Computed values

monoclinic hafnium(IV) oxide, vacancy on the O sublattice complexed with a vacancy on the O sublattice, charge 0, on the O site with 4 Hf at 2.14 to 2.25 Å / DFT (r2SCAN) (remark: the vacancy's electrons may be shared out unevenly) / 2-atom average of the Hf net atomic charge (Bader) at 1.7 Å from the defect center: 1.85 e / 2-atom average of the O net atomic charge (Bader) at 2.4 Å from the defect center: -1.32 e / 2-atom average of the O net atomic charge (Bader) at 2.8 Å from the defect center: -1.37 e / 2-atom average of the Hf net atomic charge (Bader) at 2.9 Å from the defect center: 2.44 e / 2-atom average of the O net atomic charge (Bader) at 3.0 Å from the defect center: -1.37 e / 2-atom average of the Hf net atomic charge (Bader) at 3.3 Å from the defect center: 2.39 e